TiCuGe (#62) | DFT-r2SCAN | rms atomic displacement of titanium per Cartesian direction at 0 K 0.043 Å | rms atomic displacement of copper per Cartesian direction at 0 K 0.043 Å | rms atomic displacement of germanium per Cartesian direction at 0 K 0.038 Å
beta-GaS (P63/mmc) | r2SCAN+rVV10 | rms atomic displacement of gallium per Cartesian direction at 0 K 0.044 Å | rms atomic displacement of sulfur per Cartesian direction at 0 K 0.050 Å
LiDyS₂ (#166) | DFT-r2SCAN | rms atomic displacement of lithium per Cartesian direction at 0 K 0.117 Å | rms atomic displacement of dysprosium per Cartesian direction at 0 K 0.035 Å | rms atomic displacement of sulfur per Cartesian direction at 0 K 0.051 Å
Cs₂Se₃ (#36) | r2SCAN+rVV10 | rms atomic displacement of cesium per Cartesian direction at 0 K 0.051 Å | rms atomic displacement of selenium per Cartesian direction at 0 K 0.054 Å
HfZr₂C₃ (#164) | DFT-r2SCAN | rms atomic displacement of hafnium per Cartesian direction at 0 K 0.026 Å | rms atomic displacement of zirconium per Cartesian direction at 0 K 0.030 Å | rms atomic displacement of carbon per Cartesian direction at 0 K 0.052 Å
LuCuS2 (Pnma) | DFT-r2SCAN | rms atomic displacement of lutetium per Cartesian direction at 0 K 0.034 Å | rms atomic displacement of copper per Cartesian direction at 0 K 0.055 Å | rms atomic displacement of sulfur per Cartesian direction at 0 K 0.050 Å
ZnGa₂Te₂Se₂ (#1) | r2SCAN+rVV10 | rms atomic displacement of zinc per Cartesian direction at 0 K 0.049 Å | rms atomic displacement of gallium per Cartesian direction at 0 K 0.045 Å | rms atomic displacement of tellurium per Cartesian direction at 0 K 0.040 Å | rms atomic displacement of selenium per Cartesian direction at 0 K 0.044 Å
K2PtH4 (P42/mnm) | DFT-r2SCAN | rms atomic displacement of potassium per Cartesian direction at 0 K 0.066 Å | rms atomic displacement of platinum per Cartesian direction at 0 K 0.041 Å | rms atomic displacement of hydrogen per Cartesian direction at 0 K 0.150 Å
Na3TiCl6 (P21/c) | r2SCAN+U | rms atomic displacement of sodium per Cartesian direction at 0 K 0.083 Å | rms atomic displacement of titanium per Cartesian direction at 0 K 0.049 Å | rms atomic displacement of chlorine per Cartesian direction at 0 K 0.065 Å
Sr₅TeSe₄ (#87) | r2SCAN+rVV10 | rms atomic displacement of strontium per Cartesian direction at 0 K 0.044 Å | rms atomic displacement of tellurium per Cartesian direction at 0 K 0.039 Å | rms atomic displacement of selenium per Cartesian direction at 0 K 0.045 Å
KGa(SeO₃)₂ (#62) | DFT-r2SCAN | rms atomic displacement of potassium per Cartesian direction at 0 K 0.063 Å | rms atomic displacement of gallium per Cartesian direction at 0 K 0.039 Å | rms atomic displacement of selenium per Cartesian direction at 0 K 0.038 Å | rms atomic displacement of oxygen per Cartesian direction at 0 K 0.061 Å
AgScO₂ (#194) | DFT-r2SCAN | rms atomic displacement of silver per Cartesian direction at 0 K 0.044 Å | rms atomic displacement of scandium per Cartesian direction at 0 K 0.042 Å | rms atomic displacement of oxygen per Cartesian direction at 0 K 0.053 Å
2H-NbSe₂ | r2SCAN+rVV10 | rms atomic displacement of niobium per Cartesian direction at 0 K 0.035 Å | rms atomic displacement of selenium per Cartesian direction at 0 K 0.039 Å
MgO (#194) | DFT-r2SCAN | rms atomic displacement of magnesium per Cartesian direction at 0 K 0.047 Å | rms atomic displacement of oxygen per Cartesian direction at 0 K 0.051 Å
olivine-type NaErGeO₄ | DFT-r2SCAN | rms atomic displacement of sodium per Cartesian direction at 0 K 0.064 Å | rms atomic displacement of erbium per Cartesian direction at 0 K 0.030 Å | rms atomic displacement of germanium per Cartesian direction at 0 K 0.035 Å | rms atomic displacement of oxygen per Cartesian direction at 0 K 0.057 Å
LaRhIn₅ (#123) | DFT-r2SCAN | rms atomic displacement of lanthanum per Cartesian direction at 0 K 0.034 Å | rms atomic displacement of rhodium per Cartesian direction at 0 K 0.037 Å | rms atomic displacement of indium per Cartesian direction at 0 K 0.041 Å
RhBr3 (C2/m) | r2SCAN+rVV10 | rms atomic displacement of rhodium per Cartesian direction at 0 K 0.036 Å | rms atomic displacement of bromine per Cartesian direction at 0 K 0.046 Å
rhombohedral La2NiMnO6 (R-3) | r2SCAN+U | rms atomic displacement of lanthanum per Cartesian direction at 0 K 0.034 Å | rms atomic displacement of nickel per Cartesian direction at 0 K 0.036 Å | rms atomic displacement of manganese per Cartesian direction at 0 K 0.033 Å | rms atomic displacement of oxygen per Cartesian direction at 0 K 0.059 Å
Cs₂Pt₃O₈ (#12) | DFT-r2SCAN | rms atomic displacement of cesium per Cartesian direction at 0 K 0.046 Å | rms atomic displacement of platinum per Cartesian direction at 0 K 0.028 Å | rms atomic displacement of oxygen per Cartesian direction at 0 K 0.055 Å
Ag₆SnF₁₂ (#148) | DFT-r2SCAN | rms atomic displacement of silver per Cartesian direction at 0 K 0.047 Å | rms atomic displacement of tin per Cartesian direction at 0 K 0.038 Å | rms atomic displacement of fluorine per Cartesian direction at 0 K 0.078 Å
NH₃BH₃ (#36) | r2SCAN+rVV10 | rms atomic displacement of nitrogen per Cartesian direction at 0 K 0.084 Å | rms atomic displacement of hydrogen per Cartesian direction at 0 K 0.163 Å | rms atomic displacement of boron per Cartesian direction at 0 K 0.085 Å
Y₂W₂O₇ (#12) | r2SCAN+U | rms atomic displacement of yttrium per Cartesian direction at 0 K 0.037 Å | rms atomic displacement of tungsten per Cartesian direction at 0 K 0.026 Å | rms atomic displacement of oxygen per Cartesian direction at 0 K 0.054 Å
Zr₂Ag (#139) | DFT-r2SCAN | rms atomic displacement of zirconium per Cartesian direction at 0 K 0.038 Å | rms atomic displacement of silver per Cartesian direction at 0 K 0.045 Å
Nb3Ir (Pm-3n) | DFT-r2SCAN | rms atomic displacement of niobium per Cartesian direction at 0 K 0.033 Å | rms atomic displacement of iridium per Cartesian direction at 0 K 0.029 Å